At the r2SCAN+rVV10 level, the removal of one surface atom as SiCl3(g) on Cl-covered 4H-SiC(11-20) (bare starting surface, 11.2 Cl nm⁻²) (surface unit cell of 1.07 nm²) (remark: not checked against measurements; a rebuilt layer, which a real surface needn't reach; an upper bound) shows an energy cost of removal at the easiest site found, with any ligands abstracted from the surface of 2.67 eV.